Simulation summary

the splitting of a free SiClBr molecule into neutral SiBr and Cl fragments was studied in ωB97M-V//ωB97X-D3(BJ) (remark: not checked against measurements), where its BDE at 0 K equals 4.49 eV. the gas-phase dissociation GaCl(NMe2) → GaCl + NMe2 was studied in B2GP-PLYP-D3(BJ)//ωB97X-D3(BJ) (remark: not checked against measurements), where its BDE at 0 K equals 0.92 eV. vapor-phase Pb(OH)₄ splitting into neutral Pb(OH)₃ and OH fragments was studied in CCSD(T)//ωB97X-D3(BJ) (remark: not checked against measurements), where its BDE at 0 K equals 2.62 eV. Within B2GP-PLYP-D3(BJ)//ωB97X-D3(BJ), the gas-phase dissociation ZrCl3(Me-amd) → ZrCl3 + Me-amd (Me-amd: N,N'-dimethylacetamidinato) (remark: not checked against measurements) is found to have a BDE at 0 K of 5.01 eV. Within ωB97M-V//ωB97X-D3(BJ), the gas-phase dissociation MoOCl(OH) → MoOCl + OH (remark: not checked against measurements) is found to have a BDE at 0 K of 4.57 eV. Within PBE0-D3(BJ)//ωB97X-D3(BJ), the splitting of a free CH₃CHF₂ molecule into neutral CH₃CHF and F fragments (parent molecule: 1,1-difluoroethane) (remark: not checked against measurements) is found to have a BDE at 0 K of 5.02 eV. the splitting of a free C₂HF₃ molecule into neutral C₂F₃ and H fragments (parent molecule: trifluoroethylene) was studied in B2GP-PLYP-D3(BJ)//ωB97X-D3(BJ) (remark: not checked against measurements), where its BDE at 0 K equals 4.98 eV. Within ωB97M-V//ωB97X-D3(BJ), the splitting of a free CH₂OH molecule into neutral HCHO and H fragments (parent molecule: hydroxymethyl radical) (remark: not checked against measurements) is found to have a BDE at 0 K of 1.25 eV.